## HfTi3H8 in I4/mmm
TPSS results
remark: doubtful: it includes the strain energy of another functional's geometry
energy of mixing ΔE_mix (reference states: TiH2 and HfH2, both in space group I4/mmm): 2.548 meV per atom